Q: What does transition-state theory on r2SCAN+rVV10 give for the reaction Ru(PhEt)(Et-chd·H)* + H2 → Ru(Et-chd·H)(H2)* + PhEt (with further changes of bonds) on methylated amorphous SiO2 (a model of SiOCH), with 2.8 Si-CH3 and 1.4 OH per nm², carrying the product of O-H* + Ru(PhEt)(Et-chd) → O-Ru(PhEt)(Et-chd·H)* (1.45 nm² supercell, gas pressure 10 Pa) (remark: not checked against measurements; a lower path may exist; a structure isn't fully relaxed; an unconfirmed saddle; one patch of a glass that a learned potential made; the saddle may be that of another motion; the slab may have a lower form; with estimated vibrations)?
A: The Arrhenius activation energy referenced to the adsorbed state at 250 °C is 1.10 eV, the log10 of the attempt frequency for reaction from the adsorbed state in s⁻¹ at 250 °C is 9.7, the lg(k/s⁻¹) for the reaction starting from the adsorbed state, 250 °C is -0.9 and the log10 γ (γ = reaction probability per collision) at 250 °C is -13.0.

Task: estimate the transition-state theory on r2SCAN+rVV10 result for the reaction O-H* + Hf(NMe2)4 → O-Hf(NMe2)3* + HNMe2 (Hf(NMe2)4 = tetrakis(dimethylamido)hafnium) at a full inhibitor layer of acetylacetone (enol) (bound by Hacac + OH* → C5H7O2* + H2O; 3.6 per nm²), less one molecule per cell, on amorphous Al₂O₃ with 7.2 OH/nm² (1.11 nm² supercell, gas pressure 10 Pa) (remark: not checked against measurements; an unconfirmed saddle; one patch of a glass that a learned potential made; the slab has a lower form; with estimated vibrations).
Answer: Arrhenius activation energy referenced to the adsorbed state at 250 °C 1.25 eV, log10 of the attempt frequency for reaction from the adsorbed state in s⁻¹ at 250 °C 7.6, lg(k/s⁻¹) for the reaction starting from the adsorbed state, 250 °C -4.5, log10 of the rate constant of the reverse reaction in s⁻¹ at 250 °C 10.4 and log10 γ (γ = reaction probability per collision) at 250 °C -17.0

Q: What does transition-state theory on HSE06-D3(BJ)//r2SCAN+rVV10 give for the reaction N-H* + Ru(EtCp)2 → N-Ru(EtCp)* + EtCpH (Ru(EtCp)2 = bis(ethylcyclopentadienyl)ruthenium) at a full inhibitor layer of butylamine (bound by BuNH2 → C4H11N*; 1.7 per nm²) on amorphous Si3N4 with 4.3 NH2 and 4.3 NH per nm² (1.16 nm² cell, gas at 10 Pa) (remark: not checked against measurements; an unconfirmed saddle; its edge-sharing tetrahedra may be unusually reactive; one patch of a glass that a learned potential made; the slab has a lower form; with estimated vibrations)?
A: The Arrhenius activation energy referenced to the adsorbed state at 250 °C is 2.64 eV, the lg(k/s⁻¹) for the reaction starting from the adsorbed state, 250 °C is -12.5, the log10 of the rate constant of the reverse reaction in s⁻¹ at 250 °C is 9.0 and the log10 γ (γ = reaction probability per collision) at 250 °C is -21.2.

Q: What does transition-state theory on optB88-vdW//r2SCAN+rVV10 give for the reaction Ru(EtCp)(dmpd) → Ru(dmpd)* + EtCp* (Ru(EtCp)(dmpd) = (2,4-dimethylpentadienyl)(ethylcyclopentadienyl)ruthenium) on clean (110) surface of tungsten (1.13 nm² supercell, gas pressure 10 Pa) (remark: r2SCAN+rVV10 missed its lab check on sticking probabilities; a higher saddle may lie on the way; crowded by its periodic images; the adsorbed molecule has a nearly broken bond; the saddle may be that of another motion)?
A: The Arrhenius activation energy referenced to the adsorbed state at 250 °C is 0.95 eV and the lg(k/s⁻¹) for the reaction starting from the adsorbed state, 250 °C is 5.3.

Q: What does transition-state theory on r2SCAN+rVV10 give for the reaction AlMe3 → C3H8Al* + H* (by C-H scission; AlMe3 = trimethylaluminium) at a full inhibitor layer of aniline (bound by aniline → C6H6N* + ½ H2; 1.9 per nm²) on bare Ru(0001) (1.57 nm² cell, gas at 10 Pa) (remark: not checked against measurements; an unconfirmed saddle; other bonds change too; with estimated vibrations)?
A: The Arrhenius activation energy referenced to the adsorbed state at 250 °C is 0.28 eV, the log10 of the attempt frequency for reaction from the adsorbed state in s⁻¹ at 250 °C is 13.1, the lg(k/s⁻¹) for the reaction starting from the adsorbed state, 250 °C is 10.4, the log10 of the rate constant of the reverse reaction in s⁻¹ at 250 °C is 6.4 and the log10 γ (γ = reaction probability per collision) at 250 °C is 0.0.

Q: What does transition-state theory on r2SCAN+rVV10 give for the reaction O-H* + MoCl5 → O-MoCl4* + HCl at a full inhibitor layer of 3-hexyne (bound by hexyne + H* → C6H11*; 2.5 per nm²) on amorphous HfO₂ with 6.7 OH/nm² (1.19 nm² supercell, gas pressure 10 Pa) (remark: not checked against measurements; an unconfirmed saddle; one patch of a glass that a learned potential made; the adsorbed precursor is ionized, so this holds only at about one per cell; with estimated vibrations)?
A: The Arrhenius activation energy referenced to the adsorbed state at 400 °C is 0.81 eV, the log10 of the attempt frequency for reaction from the adsorbed state in s⁻¹ at 400 °C is 11.8 and the lg(k/s⁻¹) for the reaction starting from the adsorbed state, 400 °C is 5.8.

Q: What does transition-state theory on r2SCAN+rVV10 give for the reaction CoCp(CO)2 → Co(CO)2* + C5H5* (CoCp(CO)2 = dicarbonyl(cyclopentadienyl)cobalt) on clean TiN(100) surface (1.16 nm² supercell, gas pressure 10 Pa) (remark: this method missed its lab check on sticking probabilities; a higher saddle may lie on the way; a lower path may exist; the adsorbed molecule has a nearly broken bond; the saddle may be that of another motion)?
A: The Arrhenius activation energy referenced to the adsorbed state at 250 °C is 1.25 eV, the log10 of the attempt frequency for reaction from the adsorbed state in s⁻¹ at 250 °C is 12.5, the lg(k/s⁻¹) for the reaction starting from the adsorbed state, 250 °C is 0.4 and the log10 of the site-normalised forward rate (s⁻¹) at 250 °C, reverse step neglected is 0.4.

Q: What does transition-state theory on optB88-vdW//r2SCAN+rVV10 give for the reaction [C2F3O2]* + Ru(tmm)(CO)3 → [C2F3O2]Ru(tmm)(CO)2* + CO (Ru(tmm)(CO)3 = tricarbonyl(trimethylenemethane)ruthenium) at a full inhibitor layer of CF3COOH (bound by CF3COOH → C2O2F3* + ½ H2; 6.1 per nm²) on bare Cu(111) (1.48 nm² cell, gas at 10 Pa) (remark: not checked against measurements; a higher saddle may lie on the way; a spectator ligand has slipped on or left its metal; with estimated vibrations)?
A: The Arrhenius activation energy referenced to the adsorbed state at 250 °C is 2.41 eV, the lg(k/s⁻¹) for the reaction starting from the adsorbed state, 250 °C is -10.1, the log10 of the rate constant of the reverse reaction in s⁻¹ at 250 °C is 10.1 and the log10 γ (γ = reaction probability per collision) at 250 °C is -24.6.